Task: estimate the r²SCAN result for Hf at the Ti position (next to 2 C and 4 N) in C1 N4 Nb2 Ti3 [C2/m, #12] (11.1% Hf).
Answer: unit-cell parameter a 10.27 Å, b 3.067 Å, unit-cell edge length c 7.531 Å, mean dopant–neighbour distance over the 6 closest atoms 2.196 Å and relative change in volume per atom 1.403 %

Q: What does r²SCAN give for Re at the W position in Rh3 W1 [P63/mmc, #194] (16.7% Re)?
A: The DOS within ~0.4 eV of EF is 0.744 states/eV per atom.

Q: What does r2SCAN+rVV10 give for the (10-10) face of Ga2 Mn2 Si1 [P-3m1, #164] (10.4 Å film)?
A: The DOS within ~0.2 eV of EF is 0.486 states/eV per atom, the spin polarization ratio near the Fermi energy is -24.82 % and the maximum site-projected spin moment is 3.686 μ_B.

Q: What does r²SCAN give for Au at the Sn position in Al4 O7 Sn1 [Pmn21, #31] (1 in 4)?
A: The total magnetic moment per cell is 1 μ_B and the maximum site-projected spin moment is 0.425 μ_B.